DFT results

Formula  Space group  Case  Theory  Remark  γ_surf [J/m^2]  experiment
(10-10)-oriented C3 Ta2 V1 surface  P-3m1, No. 164  8.1 Å film  vdW-DF-C09  doubtful: it includes the strain energy of another functional's geometry  3.9  -
(100)-oriented Ti1 W2 surface  Fmmm, No. 69  4.7 Å film  DFT (PBE)  doubtful: it includes the strain energy of another functional's geometry  3.1  -
(001)-oriented Mo1 Si6 W2 surface  C222, No. 21  13.2 Å film  DFT (PBEsol)  -  2.3  -
(010)-oriented Mo2 Nb1 W2 surface  Fmmm, No. 69  9.0 Å film  PW91  doubtful: it includes the strain energy of another functional's geometry  2.8  -
(11-20)-oriented ordered Sn0.25Si0.75C surface  R3m, No. 160  6.4 Å film  DFT (PBE)  -  2.1  -
potassium bisulfide (KHS)  P21/m, No. 11  (010) surface, 9.7 Å film  DFT (PBEsol)  -  0.2  -
(11-20)-oriented Cd1 O3 Zn2 surface  P3m1, No. 156  10.1 Å film  MACE-MPA-0 (machine-learned potential)  -  0.7  -
(100)-oriented Ir1 O4 W1 surface  Cmmm, No. 65  6.5 Å film  CHGNet 0.3.0 (machine-learned potential)  -  0.9  -
(010)-oriented B27 iron monoboride surface  -  8.8 Å film  CHGNet 0.3.0 (machine-learned potential)  -  1.7  -
(110)-oriented ordered Mg0.6Zn0.4O surface  I4/mmm, No. 139  4.3 Å film  DFT (PBE)  -  0.7  -
(001)-oriented Cd2 I1 P3 surface  C2/c, No. 15  3.7 Å film  PBE+D3(BJ)  doubtful: it includes the strain energy of another functional's geometry  0.6  -
(111)-oriented beta-cobalt metal surface  -  10.0 Å film  DFT (PBEsol)  -  2.5  Co (Fm-3m): mean surface energy = 2.282 J/m² (high temperature, near melting point)
(100)-oriented S2 Se1 Zn3 surface  Imm2, No. 44  9.6 Å film  PBEsol+U  doubtful: it includes the strain energy of another functional's geometry  0.5  -
(110)-oriented tetragonal rutile tin(IV) oxide surface  -  16.8 Å film  PET-OMAD-S+D3(BJ) (machine-learned potential)  -  1.5  -
Hg2SeTe  R3m  (11-20) surface, 6.7 Å film  DFT (PBE)  doubtful: it includes the strain energy of another functional's geometry  0.1  -
(001)-oriented Ge1 Si1 Ti1 surface  C2/c, No. 15  10.8 Å film  DFT (PBEsol)  -  1.9  -